First-principles data

crystal	system	method	result
cubic Laves phase TiCr2(311) slab	without spin polarization	DFT-r2SCAN	surface energy γ 3.2 J/m2
π-erbium orthoborate	-	r2SCANh	formation energy -3.5 eV per atom